Relaxed structures from a DFT study of Fe on Ga's site next to Zr on Ga's site in Ga2O3 (C2/m); on the Ga site with 6 O at a mean 2.00 Å and the Ga site with 6 O at a mean 2.00 Å

They can include metastable forms, forms that only their symmetry keeps from distorting, and reference structures, such as a clean host or a free molecule. Many lattices were held, and may come from another functional. Learned potentials proposed many of the starting structures, and made any amorphous part.

A supercell with the defect (1 Fe, 66 Ga, 102 O and 1 Zr atoms, charge +1, net moment 5 μB), relaxed in HSE06:
170
Lattice="-3.3507 -4.5598 -11.2842 -1.3888 -12.1593 5.641 -10.8679 6.0797 -5.6454" pbc="T T T"
Ga -13.513 1.52 -15.268
O -13.06 -4.562 -13.494
O -13.05 -1.526 -13.496
O -13.063 1.524 -13.493
Ga -10.178 -3.046 -12.957
Ga -10.172 -0.012 -12.95
O -9.184 -1.532 -12.661
O -9.186 -4.561 -12.639
Ga -13.409 -6.076 -12.332
Ga -13.405 -3.042 -12.34
Ga -13.385 -0.004 -12.341
O -11.509 -6.077 -11.652
O -11.509 -3.049 -11.652
O -11.513 0 -11.654
O -5.384 -4.56 -11.641
O -7.433 -6.082 -10.951
O -13.576 -7.605 -10.93
O -13.575 -4.563 -10.93
O -7.433 -3.044 -10.944
O -13.568 -1.524 -10.932
Ga -11.695 -7.617 -10.258
Ga -11.691 -4.558 -10.259
Ga -11.692 -1.506 -10.254
Ga -11.686 -10.65 -10.242
Ga -5.547 -6.082 -10.236
Ga -5.545 -3.043 -10.239
Ga -11.685 1.525 -10.237
O -9.784 -7.63 -9.931
O -3.641 -6.076 -9.906
O -9.768 -4.558 -9.865
O -9.785 -1.493 -9.933
O -9.776 1.528 -9.917
Ga -8.785 -9.147 -9.651
Ga -8.802 -6.113 -9.728
Ga -8.798 -3.003 -9.711
Ga -8.784 0.017 -9.63
O -12.03 -12.164 -9.079
O -12.032 -9.13 -9.089
O -5.896 -7.596 -9.076
O -12.043 -6.088 -9.116
O -5.905 -4.56 -9.066
O -12.041 -3.031 -9.107
O -5.897 -1.527 -9.082
O -12.031 0.004 -9.083
O -12.026 3.044 -9.08
O -8.32 -12.181 -7.855
O -8.326 -9.177 -7.873
O -8.316 -6.156 -7.938
O -8.331 -2.944 -7.917
O -8.331 0.034 -7.855
Ga -5.436 -13.678 -7.302
Ga -5.438 -10.641 -7.306
Ga -11.58 -9.14 -7.316
Ga -5.427 -7.604 -7.304
Ga -11.678 -6.117 -7.338
Ga -5.349 -4.558 -7.316
Ga -11.658 -3.001 -7.331
Ga -5.444 -1.517 -7.31
Ga -11.573 0.011 -7.31
Ga -11.567 3.045 -7.306
O -10.699 -4.566 -7.058
O -4.449 -12.159 -7.019
O -10.576 -10.648 -7.021
O -4.447 -9.125 -7.016
O -10.614 -7.593 -7.043
O -4.423 -6.095 -7.016
O -4.427 -3.017 -7.016
O -10.591 -1.527 -7.03
O -10.58 1.525 -7.019
O -10.576 4.562 -7.018
Zr -8.685 -4.565 -6.763
Ga -8.657 -13.695 -6.706
Ga -8.667 -10.686 -6.684
Fe -8.685 -7.694 -6.702
Ga -2.52 -3.032 -6.689
Ga -8.684 -1.435 -6.679
Ga -8.672 1.551 -6.691
O -6.774 -13.685 -6.006
O -6.777 -10.645 -6.007
O -12.903 -9.121 -6.007
O -6.762 -7.593 -5.997
O -12.93 -6.082 -5.991
O -6.705 -4.558 -6.013
O -6.791 -1.527 -6.015
O -6.783 1.519 -6.006
O -8.831 -12.172 -5.282
O -8.83 -9.155 -5.27
O -2.698 -4.558 -5.284
O -8.835 -3.003 -5.258
O -2.702 -1.518 -5.28
O -8.84 0.01 -5.281
O -8.835 3.043 -5.282
O -8.828 -6.085 -5.244
Ga -6.936 -12.169 -4.596
Ga -6.93 -9.138 -4.588
Ga -13.076 -7.599 -4.589
Ga -6.906 -6.111 -4.561
Ga -6.912 -3.017 -4.569
Ga -6.941 0.012 -4.599
Ga -6.947 3.041 -4.594
O -5.027 -15.202 -4.265
O -5.028 -12.165 -4.267
O -5.023 -9.127 -4.266
O -11.157 -7.599 -4.286
O -5.01 -6.09 -4.263
O -11.148 -4.553 -4.299
O -5.017 -3.04 -4.27
O -11.166 -1.51 -4.279
O -5.035 -0.005 -4.272
O -11.162 1.526 -4.273
Ga -4.039 -13.682 -3.976
Ga -4.037 -10.648 -3.976
Ga -10.176 -9.118 -3.977
Ga -4.026 -7.613 -3.978
Ga -10.19 -6.082 -3.955
Ga -4.029 -4.564 -3.985
Ga -10.191 -3.022 -3.958
Ga -4.035 -1.518 -3.987
Ga -10.18 0.008 -3.977
Ga -10.172 3.042 -3.98
O -7.266 -4.56 -3.454
O -7.284 -10.651 -3.438
O -7.28 -7.617 -3.43
O -7.278 -1.508 -3.439
O -7.289 1.518 -3.441
O -3.562 -13.668 -2.206
O -3.574 -10.643 -2.201
O -9.711 -9.104 -2.209
O -3.573 -7.611 -2.203
O -9.708 -6.075 -2.2
O -3.577 -4.566 -2.211
O -9.706 -3.036 -2.203
O -3.572 -1.523 -2.218
O -3.575 1.51 -2.219
Ga -6.836 -10.64 -1.664
Ga -6.828 -7.602 -1.653
Ga -6.825 -4.558 -1.668
Ga -6.824 -1.517 -1.667
O -5.848 -12.159 -1.372
O -5.844 -9.125 -1.372
O -5.838 -6.08 -1.385
O -11.963 -4.558 -1.382
O -5.834 -3.038 -1.383
Ga -3.924 -6.085 -1.054
Ga -3.915 -3.047 -1.068
Ga -3.912 -0.006 -1.072
Ga -3.947 -12.158 -1.039
Ga -3.945 -9.123 -1.039
Ga -10.057 -7.593 -1.044
Ga -10.058 -4.557 -1.045
O -2.06 -9.111 -0.35
O -8.169 -7.602 -0.362
O -2.039 -6.079 -0.364
O -8.166 -4.562 -0.374
O -2.036 -3.038 -0.363
O -4.099 -10.639 0.365
O -4.101 -7.596 0.362
O -10.22 -6.081 0.358
O -4.091 -4.559 0.352
Ga -2.204 -4.557 1.046
Ga -2.211 -10.635 1.057
Ga -2.215 -7.591 1.053
O -6.427 -9.126 1.37
O -6.428 -6.097 1.361
Ga -5.44 -10.643 1.655
Ga -5.437 -7.611 1.658
O -2.534 -12.155 2.211
O -2.539 -9.117 2.208
O -2.549 -6.074 2.205
Ga -2.084 -12.157 3.986
